First-principles data

monoclinic Mg₃Pb₃Cu₄In₄ [C2/m] / PBEsol / average nearest-neighbor distance around Mg (CN = 4) 2.819 angstrom / average nearest-neighbor distance around Pb (CN = 4) 2.789 angstrom
tetragonal MoRh₂Zn [P4/mmm] / HSE06 (remark: doubtful: it includes the strain energy of another functional's geometry) / formation energy from the elements -0.40 eV per atom
tetragonal Fe₆Co [I4/mmm], (001) surface plane, 9.8 Å slab / PBEsol+SOC / density of states within about 0.2 eV of the Fermi energy 0.872 states/eV per atom / largest atomic spin magnetic moment 2.888 μB / largest orbital moment magnitude on any atom 0.078 μB
Cr3Mo3Ge2 [R32] / HSE06 / calculated energy gap 0.00 eV
tetragonal ZrCuGeAs [P4/nmm], (100) surface plane, 7.4 Å slab / optPBE-vdW (remark: doubtful: it includes the strain energy of another functional's geometry) / surface energy σ 1.50 J m⁻²
tetragonal Rh₄PtAl₅ [P4/mmm] / WC (remark: doubtful: it includes the strain energy of another functional's geometry) / formation energy from the elements -1.03 eV per atom
L10 AuCu, Mn-on-Cu substitution (Mn_Cu), substitution level 1/16 / PBEsol / density of states within about 0.4 eV of the Fermi energy 0.310 states/eV per atom / degree of spin polarisation around EF -9.10 % / cell spin magnetic moment 4.236 μB / largest atomic spin magnetic moment 3.895 μB
CaAsP2 [P-1], neutral As vacancy, 32-atom cell, from the pure elements / r2SCAN-L (remark: doubtful: it includes the strain energy of another functional's geometry) / formation enthalpy 1.14 eV
cubic HfRuFeGa [F4̄3m], (110) surface plane, 4.3 Å slab / PBEsol / surface energy σ 2.04 J m⁻²
HfZr3S8 [R-3m] / vdW-DF3-opt1 / conduction-band effective mass 0.50 m₀
CoNi3 [P-6m2], (11-20) surface, 3.7 Å film / HSE06 / calculated energy gap 0.00 eV
tetragonal TaRhNiZn [I4̄m2], (100) surface plane, 5.8 Å slab / r²SCAN / density of states within about 0.2 eV of the Fermi energy 0.690 states/eV per atom
γ-Ti3O5 [C2/c], S substituting for O (site 1 of 3), 1 in 20 / r²SCAN / substitution energy E_sub 4.27 eV
hexagonal WAl₅ [P6₃22], Sb-on-W substitution (Sb_W), substitution level 1/8 / OFR2 (remark: doubtful: it includes the strain energy of another functional's geometry) / substitution energy E_sub 3.97 eV
orthorhombic BaCaZnAs₂ [Cmc2₁] / mBEEF / calculated energy gap 0.98 eV
chalcopyrite AgInS2 [I-42d], Mo substituting for Ag, 1 in 8 / r2SCAN+rVV10 / substitution energy E_sub 2.63 eV
orthorhombic SrPt₂In₃ [Cmcm] / PET-MAD-S 1.6 (machine-learned potential) / bulk elastic modulus 83 GPa
Au, substitutional Zr (Zr_Au), substitution level 1/27 / PBEsol / density of states within about 0.4 eV of the Fermi energy 0.386 states/eV per atom
SrAu3Sn3 [Pmmn], neutral Au vacancy (7-fold site), 28-atom cell / r2SCAN+SOC / density of states within about 0.4 eV of the Fermi energy 0.332 states/eV per atom
monoclinic Ge₂Si₅ [C2/m], (100) surface plane, H-passivated thin film, t = 15.7 Å / LAK / ionization potential (IP) 4.83 eV
monoclinic W₄Mo₃ [C2/m], (001) surface plane, 10.4 Å slab / PBEsol / WF 4.20 eV
monoclinic Ca₂Mn₃ReO₁₆ [Cm] / rVV10 / conduction-band effective mass 2.29 m₀
Sr2SbBr [I41/amd], (001) surface, 10.0 Å film / HISS+SOC / ionization potential (IP) 4.19 eV
hexagonal LaRhGa [P6₃/mmc], (112̄0) surface plane, 8.7 Å slab / SOGGA / density of states within about 0.2 eV of the Fermi energy 0.769 states/eV per atom
tetragonal ZrS [I4₁md], W-on-Zr substitution (W_Zr), substitution level 1/18 / MS1 (remark: doubtful: it includes the strain energy of another functional's geometry) / substitution energy E_sub 4.73 eV
trigonal TiMo₃Ga₂C₂ [P3m1], W-on-Mo substitution (W_Mo) (site 2 of 3), substitution level 1/12 / r²SCAN / density of states within about 0.4 eV of the Fermi energy 0.462 states/eV per atom
Au4SnSiSb2 [Imma] / HISS / calculated energy gap 0.00 eV
orthorhombic K₂AuAgO₄ [Amm2], (010) surface plane, 10.7 Å slab / LDA (remark: doubtful: it includes the strain energy of another functional's geometry) / surface energy σ 0.32 J m⁻²
orthorhombic TaIrSi [Pnma], Ag-on-Ta substitution (Ag_Ta), substitution level 1/8 / PBEsol / density of states within about 0.4 eV of the Fermi energy 0.414 states/eV per atom
tetragonal Rb [I4/mmm], (001) surface plane, 5.3 Å slab / MS1 / WF 1.88 eV [measured: Rb (Im-3m): work function = 2.1 eV (approximate value, photoelectric)]
tetragonal In₂TeS₄ [I4/m] / PBEsol / stiffness matrix element C33 84.70 GPa / stiffness matrix element C44 8.06 GPa / νH 0.210 / polycrystalline longitudinal sound velocity 2.964 km/s / shear sound speed (polycrystalline) 1.796 km/s / Debye temperature (elastic) 201.1 K
orthorhombic In₅AlP₄Sb₂ [Pmm2], neutral antisite Sb on the In sublattice (Sb_In) (next to 3 P and 1 Sb), pure-element reservoirs, 24-atom supercell / HSE06 (remark: doubtful: it includes the strain energy of another functional's geometry) / formation enthalpy 2.23 eV